Computed values

LiO₆SbSr₃ in R3̄c was studied in DFT-r2SCAN, where its ∂Eg/∂p equals 66.0 meV/GPa, its computed derivative of the band gap with respect to ln V equals -6.53 eV, its computed direct-gap volume deformation potential aV equals -7.16 eV and its inverse volume compressibility equals 98.9 GPa.
Within DFT-r2SCAN, Bi₂Cs₃F₉ in P321 is found to have a ∂Eg/∂p of -29.0 meV/GPa, a computed derivative of the band gap with respect to ln V of 0.48 eV, a computed direct-gap volume deformation potential aV of 1.89 eV and an inverse volume compressibility of 16.6 GPa.
Within r2SCAN+rVV10, C₁₈H₂₀N₂NiO₄ in P1̄ is found to have a ∂Eg/∂p of -31.7 meV/GPa, a computed derivative of the band gap with respect to ln V of 0.39 eV, a computed direct-gap volume deformation potential aV of 0.37 eV and an inverse volume compressibility of 12.4 GPa.
F₆K₃V in C2/m was studied in r2SCAN+U, where its ∂Eg/∂p equals -7.5 meV/GPa, its computed derivative of the band gap with respect to ln V equals 0.30 eV, its computed direct-gap volume deformation potential aV equals 0.30 eV, its d(log moment)/d(log volume) equals 0.02 and its inverse volume compressibility equals 39.9 GPa.
C₄H₇LiO₆ in P2₁/c was studied in r2SCAN+rVV10, where its ∂Eg/∂p equals -20.2 meV/GPa, its computed derivative of the band gap with respect to ln V equals 0.38 eV and its inverse volume compressibility equals 18.8 GPa.
Within r2SCAN+U, BaMn₂O₈P₂ in R3̄ is found to have a ∂Eg/∂p of 50.7 meV/GPa, a computed derivative of the band gap with respect to ln V of -3.13 eV, a computed direct-gap volume deformation potential aV of -2.86 eV, a d(log moment)/d(log volume) of 0.03 and an inverse volume compressibility of 61.8 GPa.
CuMg₁₄NiO₁₆ in Pmmm was studied in r2SCAN+U, where its ∂Eg/∂p equals -8.4 meV/GPa, its computed derivative of the band gap with respect to ln V equals 1.42 eV, its d(log moment)/d(log volume) equals 0.19 and its inverse volume compressibility equals 169 GPa.
C₆FeKLi₃O₁₂ in C2/c was studied in r2SCAN+U, where its ∂Eg/∂p equals -78.8 meV/GPa, its computed derivative of the band gap with respect to ln V equals 2.99 eV, its computed direct-gap volume deformation potential aV equals 2.98 eV, its d(log moment)/d(log volume) equals 0.00 and its inverse volume compressibility equals 38.0 GPa.
Within DFT-r2SCAN, GeO₆SeSr in P3̄1c is found to have a ∂Eg/∂p of 53.8 meV/GPa, a computed derivative of the band gap with respect to ln V of -6.10 eV, a computed direct-gap volume deformation potential aV of -6.14 eV and an inverse volume compressibility of 113 GPa.
CsEuPSe4 in P21/m was studied in r2SCAN+rVV10, where its ∂Eg/∂p equals -60.7 meV/GPa, its computed derivative of the band gap with respect to ln V equals 1.00 eV, its computed direct-gap volume deformation potential aV equals 1.00 eV, its d(log moment)/d(log volume) equals 0.00 and its inverse volume compressibility equals 16.5 GPa.
CaBi2B4O10 in P-1 was studied in DFT-r2SCAN, where its ∂Eg/∂p equals -23.4 meV/GPa, its computed derivative of the band gap with respect to ln V equals 1.43 eV, its computed direct-gap volume deformation potential aV equals 0.73 eV and its inverse volume compressibility equals 61.2 GPa.
BaSmCuS3 in Cmcm was studied in DFT-r2SCAN (remark: 4f levels left out), where its ∂Eg/∂p equals -15.2 meV/GPa, its computed derivative of the band gap with respect to ln V equals 0.85 eV, its computed direct-gap volume deformation potential aV equals -0.05 eV and its inverse volume compressibility equals 55.5 GPa.